DFT results

Mg4Al3Cr4SbS16 (P2/m, No. 10), (001) face / DFT (r2SCAN) / surface energy σ: 0.62 J m-2